{"formula": "Cu3VSe2S2", "sg": "Cmm2", "xc": "r2SCAN", "maximum thickness-shear electromechanical coupling coefficient k² [%]": 1.3, "highest e_31,f under substrate clamping [C/m2]": 0.17, "maximum energy harvesting figure of merit [GPa]": 0.4}
{"formula": "ZnAl2SeS3", "sg": "P1, no. 1", "case": "T/K = 300", "xc": "r2SCAN", "frequency at 50% cumulative lattice thermal conductivity [cm^-1]": 47, "frequency at 90% cumulative lattice thermal conductivity [cm^-1]": 82}
{"formula": "Mg2SnGeP4", "sg": "I-4, no. 82", "case": "hole transport", "xc": "HSE06 with spin–orbit coupling", "(PF/τ)_max (300 K) [×10¹⁰ W/(m K² s)]": 15, "(PF/τ)_max (600 K) [×10¹⁰ W/(m K² s)]": 43, "(PF/τ)_max (900 K) [×10¹⁰ W/(m K² s)]": 68}
{"formula": "LaMn2SiN", "sg": "Cmcm, no. 63", "xc": "r2SCAN", "one-dimensional rms displacement of La atoms at 298 K [Å]": 0.069, "one-dimensional rms displacement of Mn atoms at 298 K [Å]": 0.071, "one-dimensional rms displacement of Si atoms at 298 K [Å]": 0.074, "one-dimensional rms displacement of N atoms at 298 K [Å]": 0.081}
{"formula": "AgGa5S8", "sg": "P-42m", "case": "at 300 K", "xc": "r2SCAN", "frequency at 50% cumulative lattice thermal conductivity [cm^-1]": 59, "frequency at 90% cumulative lattice thermal conductivity [cm^-1]": 117}
{"formula": "AgCu2SbSe4", "sg": "I-42m, no. 121", "xc": "r2SCAN", "remark": "may be too low, without LO-TO splitting", "highest phonon frequency ω_max [cm^-1]": 221}
{"formula": "BaLaGa3O7", "sg": "Cmm2, no. 35", "case": "T/K = 300", "xc": "r2SCAN", "frequency at 50% cumulative lattice thermal conductivity [cm^-1]": 49, "frequency at 90% cumulative lattice thermal conductivity [cm^-1]": 318}
{"formula": "Sn3F8", "sg": "P21/c, no. 14", "xc": "r2SCAN+rVV10", "highest phonon frequency ω_max [cm^-1]": 605, "maximum longitudinal phonon frequency at the Gamma point [cm^-1]": 605, "⟨ω_ph⟩ [cm^-1]": 240, "θ_D (from mean phonon frequency) [K]": 460, "largest phonon band gap [cm^-1]": 57, "E_ZPE [meV per atom]": 44.6}
{"formula": "Sr2Cr2OSe2F2", "sg": "I4/mmm, no. 139", "xc": "r2SCAN+U and HSE06", "optical dielectric constant": 4.72, "ε_ion": 8.76, "index of refraction (n)": 2.17, "linear birefringence": 0.224, "reflectivity below the band gap": 0.136, "electronic dipole polarizability [Å³ per formula unit]": 21.0}
{"formula": "YMoN3", "sg": "Pmc21, no. 26", "xc": "r2SCAN", "excess energy of the non-polar reference phase over the polar crystal [meV per atom]": 158}
{"formula": "BaSr3O4", "sg": "Cmmm", "case": "holes", "xc": "HSE06 with spin–orbit coupling", "S at carrier concentration 1e+18 cm⁻³ and T = 600 K [μV/K]": 795, "S at carrier concentration 1e+19 cm⁻³ and T = 600 K [μV/K]": 597, "S at carrier concentration 1e+20 cm⁻³ and T = 600 K [μV/K]": 401, "S at carrier concentration 1e+21 cm⁻³ and T = 600 K [μV/K]": 220}
{"formula": "TmNiBi", "sg": "F-43m, no. 216", "xc": "HSE06", "optical dielectric constant": 17.9, "index of refraction (n)": 4.23, "linear birefringence": 0.000, "reflectivity below the band gap": 0.382, "electronic dipole polarizability [Å³ per formula unit]": 13.1}
{"formula": "VWMo", "sg": "I4mm, no. 107", "xc": "r2SCAN", "ρ (I ∥ a) at room temperature [uOhm cm]": 3.9, "ρ_c(300 K) [uOhm cm]": 4.3}
{"formula": "KCrV2O7", "sg": "P2/c, no. 13", "case": "T/K = 600", "xc": "r2SCAN+U", "v_median of heat carriers along the axis of smallest κ [km s⁻¹]": 1.3, "median lifetime of phonons carrying heat along the worst-conducting direction [ps]": 3.2}
{"formula": "NaLi2LaP2", "sg": "P-3m1, no. 164", "case": "T/K = 600", "xc": "r2SCAN", "frequency at 50% cumulative lattice thermal conductivity [cm^-1]": 57, "frequency at 90% cumulative lattice thermal conductivity [cm^-1]": 198}
{"formula": "CaMg2As2", "sg": "P-3m1, no. 164", "xc": "r2SCAN", "one-dimensional rms displacement of Ca atoms at 298 K [Å]": 0.099, "one-dimensional rms displacement of Mg atoms at 298 K [Å]": 0.096, "one-dimensional rms displacement of As atoms at 298 K [Å]": 0.085}
{"formula": "Ba2V(BO3)2", "sg": "C2/m, no. 12", "xc": "r2SCAN+U", "remark": "without LO-TO splitting", "highest phonon wavenumber at q = 0 (without LO–TO splitting) [cm^-1]": 1218}
{"formula": "BiIn3S4", "sg": "Cc, no. 9", "xc": "HSE06", "optical dielectric constant": 8.92, "index of refraction (n)": 2.99, "linear birefringence": 0.063, "reflectivity below the band gap": 0.248, "electronic dipole polarizability [Å³ per formula unit]": 35.2}
{"formula": "KYW2O8", "sg": "C2/c", "xc": "r2SCAN", "frequency ω of the strongest infrared-active mode [cm^-1]": 603, "intensity of the strongest IR band [km/mol]": 1892, "summed IR intensity ΣI_IR [km/mol]": 11386, "highest polar longitudinal optical phonon frequency [cm^-1]": 945}
{"formula": "Bi3AsS6", "sg": "P21/m, no. 11", "case": "conduction electrons", "xc": "HSE06 with spin–orbit coupling", "(PF/τ)_max (300 K) [×10¹⁰ W/(m K² s)]": 5.7, "(PF/τ)_max (600 K) [×10¹⁰ W/(m K² s)]": 11, "(PF/τ)_max (900 K) [×10¹⁰ W/(m K² s)]": 14}
{"formula": "SnGeSi2", "sg": "I-42d, no. 122", "case": "conduction electrons", "xc": "HSE06 with spin–orbit coupling", "peak τ-scaled power factor σS²/τ at room temperature under the constraint abs(S) ≥ 100 μV K⁻¹ [×10¹⁰ W/(m K² s)]": 15, "peak τ-scaled power factor σS²/τ at 600 K under the constraint abs(S) ≥ 100 μV K⁻¹ [×10¹⁰ W/(m K² s)]": 71}
{"formula": "SrCa5Te6", "sg": "C2/m", "xc": "r2SCAN+rVV10", "specific heat c_v at 298 K [J g⁻¹ K⁻¹]": 0.275}
{"formula": "YCuOS", "sg": "P4/nmm, no. 129", "xc": "r2SCAN", "frequency ω of the strongest infrared-active mode [cm^-1]": 388, "intensity of the strongest IR band [km/mol]": 1267, "summed IR intensity ΣI_IR [km/mol]": 2656, "highest polar longitudinal optical phonon frequency [cm^-1]": 601}
{"formula": "pyrochlore Tm2Ru2O7", "case": "T/K = 600", "xc": "r2SCAN", "frequency at 50% cumulative lattice thermal conductivity [cm^-1]": 51, "frequency at 90% cumulative lattice thermal conductivity [cm^-1]": 229}